Calculated properties

We ran DFT (PBEsol) on Al5PAs2Sb2 [I-4m2] (remark: doubtful) and found that its mean high-frequency relative permittivity is 10.66 and its static refractive index n(0) averaged over directions is 3.265.

We ran DFT (PBEsol) on CsLiInBi [R3m] (remark: doubtful) and found that its mean high-frequency relative permittivity is 14.19 and its static refractive index n(0) averaged over directions is 3.767.

Measurements on unstrained ZnSiO3 (amorphous) find a refractive index of 1.65 (at 589 nm). When zinc metasilicate (ZnSiO3) [Ibam] ([001] axis strained uniaxially by +2%) is calculated with r2SCAN meta-GGA, the mean high-frequency relative permittivity is 2.589 and the static refractive index n(0) averaged over directions is 1.609.

Experimentally, unstrained AlP (F-43m) has an electronic permittivity of 7.56 and a refractive index of 3.03 (near the band-gap wavelength). We ran r2SCAN meta-GGA on aluminum phosphide (AlP) [F-43m] (cell parameters taken from AlAs) and found that its mean high-frequency relative permittivity is 7.538, its static refractive index n(0) averaged over directions is 2.745 and its refractive index difference ne − no is 0.000.

When potassium hexafluoroantimonate (KSbF6) [Fm-3m] ([001] axis strained uniaxially by +0.5%) is calculated with DFT (PBEsol), the mean high-frequency relative permittivity is 1.660, the static refractive index n(0) averaged over directions is 1.289 and the refractive index difference ne − no is -0.001.

We ran DFT (PBEsol) on Ag3AlGa2S6 [P31c] (remark: doubtful) and found that its mean high-frequency relative permittivity is 9.791 and its static refractive index n(0) averaged over directions is 3.129.

When La2S2HF [Ama2] is calculated with DFT (PBEsol), the mean high-frequency relative permittivity is 6.683 and the static refractive index n(0) averaged over directions is 2.585.

When double perovskite Cs2AgAuCl6 [I4/mmm] ([001] axis strained uniaxially by +0.8%) is calculated with DFT (PBEsol) (remark: doubtful), the mean high-frequency relative permittivity is 9.866 and the static refractive index n(0) averaged over directions is 3.141.

When K2Li2HfSe4 [C2/m] is calculated with DFT (PBEsol) (remark: doubtful), the mean high-frequency relative permittivity is 6.256 and the static refractive index n(0) averaged over directions is 2.501.

In experiments on unstrained BaTiO3 (P4mm), the electronic permittivity is 5.8 (square of refractive index) and the refractive index is 2.4 (average index). We ran DFT (PBEsol) on tetragonal BTO ([110] axis strained uniaxially by -1.2%) and found that its mean high-frequency relative permittivity is 6.217 and its static refractive index n(0) averaged over directions is 2.493.

We ran DFT (PBEsol) on Li2RaPbSe4 [I-42m] (remark: doubtful) and found that its mean high-frequency relative permittivity is 7.369 and its static refractive index n(0) averaged over directions is 2.715.

Experimentally, Na2H4BO4Cl (P4/nmm) has a refractive index of 1.519 (teepleite, at 589 nm, in the basal plane). When Na2H4BO4Cl [P4/nmm] is calculated with EV93, the mean high-frequency relative permittivity is 2.307, the static refractive index n(0) averaged over directions is 1.519 and the refractive index difference ne − no is -0.023.

We ran DFT (PBEsol) on HgGeTeO6 [P312] (remark: doubtful) and found that its mean high-frequency relative permittivity is 5.028 and its static refractive index n(0) averaged over directions is 2.242.

We ran DFT (PBEsol) on Cs2ThI6 [Fm-3m] and found that its mean high-frequency relative permittivity is 3.955, its static refractive index n(0) averaged over directions is 1.989 and its refractive index difference ne − no is 0.000.

We ran GAM on Al3InS4F4 [P3m1] and found that its mean high-frequency relative permittivity is 3.396, its static refractive index n(0) averaged over directions is 1.843 and its refractive index difference ne − no is -0.346.

When InAlB2N4 [P3m1] is calculated with DFT (PBEsol) (remark: doubtful), the mean high-frequency relative permittivity is 6.638 and the static refractive index n(0) averaged over directions is 2.576.

When AgAl2AsSe2 [I-4m2] is calculated with DFT (PBEsol) (remark: doubtful), the mean high-frequency relative permittivity is 8.248 and the static refractive index n(0) averaged over directions is 2.872.

When BaSrCa4P2Bi2 [I4mm] is calculated with DFT (PBEsol) (remark: doubtful), the mean high-frequency relative permittivity is 9.558 and the static refractive index n(0) averaged over directions is 3.092.

When gallium antimonate (GaSbO4) [Pnc2] is calculated with DFT (PBEsol) (remark: doubtful), the mean high-frequency relative permittivity is 4.720 and the static refractive index n(0) averaged over directions is 2.172.

We ran SG4 on KVN2 [Fd-3m] (remark: doubtful) and found that its mean high-frequency relative permittivity is 18.04 and its static refractive index n(0) averaged over directions is 4.247.

Measurements on CaC2 (tetragonal, I4/mmm) find a refractive index of 1.75 (at 589 nm, 298 K). We ran DFT (PBEsol) on calcium carbide (CaC2) [P-1] (initially P-1, polymorph 2) and found that its mean high-frequency relative permittivity is 4.092 and its static refractive index n(0) averaged over directions is 2.023.

When NaAcFeH6 [P3m1] is calculated with DFT (PBEsol) (remark: doubtful), the mean high-frequency relative permittivity is 7.146 and the static refractive index n(0) averaged over directions is 2.673.

We ran DFT (PBEsol) on CsGeBiCl6 [P312] and found that its mean high-frequency relative permittivity is 3.292, its static refractive index n(0) averaged over directions is 1.814 and its refractive index difference ne − no is -0.220.

We ran DFT (PBEsol) on In2Ga3P5 [Imm2] (remark: doubtful) and found that its mean high-frequency relative permittivity is 11.05 and its static refractive index n(0) averaged over directions is 3.325.